Calculated properties

unsupported (101) nanosheet comprising 6 cationic layers of t-Hf0.5Zr0.5O2 (P42/nmc), indexed on a 3.6 × 3.6 × 5.2 Å cell, Hf and Zr in alternate planes, with 2 H2O taken up on each face, doped with 1 Sr for Hf and 1 O vacancy per 45 Å² cell, dopants in the outermost cation layer at the face with the higher vacuum level before doping / LDA on r2SCAN+rVV10 geometries (remark: not checked against measurements; sensitive to the arrangement of H) / doping-induced change in the vacuum-level step (face with the higher undoped vacuum level minus face with the lower) -1.59 eV
polar o-phase (Pca21) Hf0.5Zr0.5O2 (001) film with 6 layers of metal ions and vacuum on both sides, P along c, Hf and Zr in alternate planes, 1×2 periodicity, 2 OH⁻ on the positive polar surface and 2 H⁺ on the negative polar surface, doping 2 Nd_Hf and 1 V_O per 53 Å², dopant sites in the central layers / r2SCAN on r2SCAN+rVV10 geometries (remark: not checked against measurements; the doped film is only metastable; includes a rearrangement of a face; sensitive to the arrangement of H; its sign can depend on which middle layer the dopants took) / doping-induced change in the vacuum level difference (positive polar surface minus negative polar surface) -1.17 eV
isolated slab with 6 metal-atom layers built from bulk P21/c Hf0.5Zr0.5O2 in the (001) orientation, Hf and Zr in alternate planes, 2×1 cell, bare, doped with 2 N for O and 1 O vacancy per 53 Å² cell, dopants in the middle layers / r2SCAN+rVV10 (remark: not checked against measurements; the doped film is only metastable; its sign can depend on which middle layer the dopants took) / doping-induced change in the vacuum-level step (face with the higher undoped vacuum level minus face with the lower) 0.31 eV
isolated slab with 6 metal-atom layers built from bulk P21/c Hf0.5Zr0.5O2 in the (001) orientation, Hf and Zr in alternate planes, 2×1 cell, bare, doped with 1 La for Hf and 1 F for O per 53 Å² cell, dopants in the middle layers / r2SCAN on r2SCAN+rVV10 geometries (remark: not checked against measurements; its sign can depend on which middle layer the dopants took) / doping-induced change in the vacuum-level step (face with the higher undoped vacuum level minus face with the lower) -0.04 eV
polar o-phase (Pca21) Hf0.5Zr0.5O2 (001) film with 6 layers of metal ions and vacuum on both sides, P along c, Hf and Zr in alternate planes, 1×2 periodicity, 2 OH⁻ on the positive polar surface and 2 H⁺ on the negative polar surface, doping 1 Zn_Hf and 1 V_O per 53 Å², dopant sites in the central layers / r2SCAN on r2SCAN+rVV10 geometries (remark: not checked against measurements; the doped film is only metastable; includes a rearrangement of a face; sensitive to the arrangement of H; its sign can depend on which middle layer the dopants took) / doping-induced change in the vacuum level difference (positive polar surface minus negative polar surface) -0.33 eV
(0001)-cut slab of B4 (wurtzite, P63mc) AlN with 7 cationic layers and vacuum on both sides, 2×2 surface cell, positive face with 3 OH⁻ added, negative face with 3 H⁺ added, 1 Ga replacing Al per 33 Å² cell, located in the negative face's outermost cation layer / LDA on r2SCAN+rVV10 geometries (remark: not checked against measurements; sensitive to the arrangement of H) / doping-induced change in the vacuum level difference (positive polar surface minus negative polar surface) -0.02 eV
a free-standing (001) film of 6 cation layers cut from polar orthorhombic (Pca21) ZrO2, polar axis c, 1×2 cell, with 2 × (OH⁻ added on the positive face and H⁺ added on the negative face), doped with 1 Ce for Zr per 53 Å² cell, dopants in the middle layers / LDA on r2SCAN+rVV10 geometries (remark: not checked against measurements; sensitive to the arrangement of H; its sign can depend on which middle layer the dopants took) / doping-induced change in the vacuum level difference (positive polar surface minus negative polar surface) 0.20 eV
polar o-phase (Pca21) ZrO2 (001) film with 6 layers of metal ions and vacuum on both sides, polar axis along c, 1×2 cell of 53 Å² with 1 Ba on Zr sites in the middle layers, 1 O vacancy, and 2 each of OH⁻ added on the positive face and H⁺ on the negative face / r2SCAN+rVV10 (remark: not checked against measurements; sensitive to the arrangement of H; its sign can depend on which middle layer the dopants took) / doping-induced change in the vacuum level difference (positive polar surface minus negative polar surface) -0.32 eV
polar o-phase (Pca21) ZrO2 (111) film with 6 layers of metal ions and vacuum on both sides, polar axis c, with 1 × (OH⁻ added on the positive face and H⁺ added on the negative face), doped with 1 Al for Zr and 1 interstitial H per 46 Å² cell, dopants in the outermost cation layer at the polarization's negative face / r2SCAN+rVV10 (remark: not checked against measurements; includes a lasting rearrangement of the host; sensitive to the arrangement of H) / doping-induced change in the vacuum level difference (positive polar surface minus negative polar surface) -0.72 eV
a free-standing (111) film of 6 cation layers cut from polar orthorhombic (Pca21) ZrO2, polar axis c, 1×2 cell, with 2 × (OH⁻ added on the positive face and H⁺ added on the negative face), doped with 2 Y for Zr and 1 O vacancy per 92 Å² cell, dopants in the middle layers / LDA on r2SCAN+rVV10 geometries (remark: not checked against measurements; sensitive to the arrangement of H; its sign can depend on which middle layer the dopants took) / doping-induced change in the vacuum level difference (positive polar surface minus negative polar surface) -0.33 eV
isolated slab with 6 metal-atom layers built from bulk P21/c ZrO2 in the (-111) orientation, each face with 2 H2O taken up, 1 Sr-for-Zr substitution plus 1 O vacancy per 44 Å² cell, subsurface dopants in the second cation layer / LDA on r2SCAN+rVV10 geometries (remark: not checked against measurements; sensitive to the arrangement of H) / vacuum-level step change ΔΔE_vac (doped minus undoped, dopant side minus opposite side) -0.56 eV
(0001)-cut slab of B4 (wurtzite, P63mc) ZnO with 7 cationic layers and vacuum on both sides, 2×2 cell of 36 Å², terminated by 2 OH⁻ (positive face) and 2 H⁺ (negative face), with 1 Zn replaced by Be in the middle layers / r2SCAN+rVV10 (remark: not checked against measurements; sensitive to the arrangement of H; its sign can depend on which middle layer the dopants took) / doping-induced change in the vacuum level difference (positive polar surface minus negative polar surface) 0.20 eV